DFT results

RPBE ΔSCF on r2SCAN+rVV10 geometries run on adsorbate-free Pd(111), Si atom (in SiH; bonded to H, and to 3 Pd of the surface) of reacted SiH4 (split into SiH (on Pd) and 3 × H (on Pd)), adsorption density 0.95 nm⁻² (remark: not checked against measurements; other products may be lower) finished: Si 2p3/2 BE shift from Si with 4 bonded H neighbors in SiH4 vapor (WF of the adsorbate-free surface added) = -2.51 eV
PBEsol ΔSCF on r2SCAN+rVV10 geometries run on clean Ge(100)-p(2×2) surface with asymmetric dimers, Si atom (in Cl5Si2; bonded to 2 Cl and Si, and to Ge of the surface) of reacted Si2Cl6 (split into Cl5Si2 (on Ge) and Cl (on Ge)), adsorption density 0.78 nm⁻² (remark: not checked against measurements; other products may be lower) finished: Si 2p3/2 BE shift (reference: Si attached to Si and 3 Cl in Si2Cl6 vapor) = -2.76 eV
RPBE ΔSCF on r2SCAN+rVV10 geometries run on bare Ir(111), Si atom (in a molecule with no bond to the surface; bonded to 3 Cl and Si; one of 2 alike) of intact adsorbed Si2Cl6, coverage 0.98 per nm² (remark: not checked against measurements; at best metastable, as a reacted form is lower; a charge-transfer final state, so the main line may lie higher) finished: Si 2p3/2 binding energy shift with respect to Si bound to 3 Cl and another Si in gaseous Si2Cl6 (adsorbate-free surface's work function added) = -1.09 eV
PBEsol ΔSCF on r2SCAN+rVV10 geometries run on clean β-Si3N4(0001) surface, Si atom (bonded to 4 O, and to N of the surface) of intact adsorbed Si(OEt)4, adsorption density 0.67 nm⁻² (remark: not checked against measurements; the surface is metastable, as it has a lower form; partly dissociated, with a bond stretched by over 18%) finished: core-level Si 2p3/2 binding-energy shift (relative to Si bonded to 4 O in gaseous Si(OEt)4) = 1.05 eV
PBEsol ΔSCF on r2SCAN+rVV10 geometries run on adsorbate-free Pt(111), Si atom (in C6H14NSi; bonded to N, and to 3 Pt of the surface) of reacted SiH3(NiPr2) (split into C6H14NSi (on Pt) and 3 × H (on Pt)), adsorption density 0.94 nm⁻² (remark: not checked against measurements; other products may be lower) finished: vacuum-referenced Si 2p3/2 BE shift (adsorbate-free substrate's work function added) from the gas-phase SiH3(NiPr2) value for Si with bonds to 3 H and N = -0.72 eV
HSE06 ΔSCF on r2SCAN+rVV10 geometries run on Si(100)-(2×1) with every dimer capped by one NH2 and one H, the NH2 groups aligned on one side of the row, Si atom (bonded to 4 F, and to N of the surface) of intact adsorbed SiF4, adsorption density 0.85 nm⁻² (remark: not checked against measurements) finished: XPS chemical shift of Si 2p3/2 vs. Si bonded to 4 F in SiF4(g) = -3.62 eV
HSE06 ΔSCF on r2SCAN+rVV10 geometries run on clean 4H-SiC (11-20), Si atom (in SiH3; bonded to 3 H, and to C of the surface) of reacted SiH4 (split into SiH3 (on C) and H (on Si)), adsorption density 0.93 nm⁻² (remark: not checked against measurements; other products may be lower) finished: XPS chemical shift of Si 2p3/2 vs. Si bonded to 4 H in SiH4(g) = -0.51 eV